First-principles data

| Formula | Method | Remark | Reaction threshold energy from thermochemistry at 0 K [eV] |
|---|---|---|---|
| gas-phase dissociative electron attachment e⁻ + AsMe2(iPr) → AsMe(iPr) + CH3⁻ | B2GP-PLYP-D3(BJ)//ωB97X-D3(BJ) | not checked against measurements | 2.76 |
| OH⁻ formation from SiH(OH) by gas-phase DEA with loss of neutral SiH | ωB97M-V//ωB97X-D3(BJ) | not checked against measurements | 3.47 |
| gas-phase dissociative electron attachment e⁻ + Ti(tBu)Cl3 → TiCl3⁻ + tBu | r²SCAN-D4//ωB97X-D3(BJ) | not checked against measurements | 0.14 |
| gas-phase H$_{2}$O⁺ formation via e⁻ + SnH$_{2}$(OH$_{2}$) → SnH$_{2}$ + H$_{2}$O⁺ + 2e⁻ | ωB97M-V//ωB97X-D3(BJ) | not checked against measurements | 12.96 |